First-principles data

Compound; System; Method; Remark; Result
Ti3Ga in contact with SiGe (110); -; r2SCAN with HSE06 band edges; this method failed its lab check; "φ_Bn 0.62 eV; φ_Bp 0.41 eV"
cubic MgCu2 (111)/trigonal Ba5Ta4O15 (0001) interface; -; r2SCAN+rVV10 with HSE06 band edges; this method failed a lab check: a barrier's change between two metals on one substrate; "φ_Bn 0.20 eV; φ_Bp 4.15 eV"
tetragonal Sn (110)/monoclinic Ag2ZnSiS4 (010) interface; -; r2SCAN+rVV10 with HSE06 band edges; this method failed a lab check: a barrier's change between two metals on one substrate; "φ_Bn 1.43 eV; φ_Bp 1.55 eV"
interstitial O at the type-B NiSi2(111)/Si(111) interface; 1.95 x 10^14 cm^-2; r²SCAN; "an idealized interface; this method failed its lab check"; "n-type Schottky barrier Φ_Bn 0.67 eV; Schottky barrier height for holes 0.11 eV"
Ti3SiC2 in contact with ZnO (10-10); -; r2SCAN with HSE06 band edges; this method failed its lab check; "φ_Bn -0.02 eV; φ_Bp 2.52 eV"
HfRh on AlN(10-10); -; r2SCAN with HSE06 band edges; this method failed its lab check; "φ_Bn 3.04 eV; φ_Bp 2.57 eV"
Pt in contact with O-terminated diamond (110); -; r2SCAN with HSE06 band edges; this method failed its lab check; "φ_Bn 2.67 eV; φ_Bp 2.62 eV"
FeZn13 on InGaP2(001); -; r2SCAN with HSE06 band edges; this method failed its lab check; "φ_Bn 0.69 eV; φ_Bp 1.05 eV"
Er3Si5 in contact with Ge (001); -; r2SCAN with HSE06 band edges; 4f levels left out; "φ_Bn 0.42 eV; φ_Bp 0.24 eV"
cubic YZn (100)/tetragonal Sr4As2O (001) interface; -; r2SCAN+rVV10 with HSE06 band edges; this method failed a lab check: a barrier's change between two metals on one substrate; "φ_Bn 1.03 eV; φ_Bp 0.72 eV"
TiSe in contact with AlGaN2 (10-10); -; r2SCAN with HSE06 band edges; this method failed its lab check; "φ_Bn 1.23 eV; φ_Bp 2.96 eV"
Co (0001)/La2SiO5 (100) (X1 oxyorthosilicate structure); -; r2SCAN+rVV10 with HSE06 band edges; -; φ_Bn 2.57 eV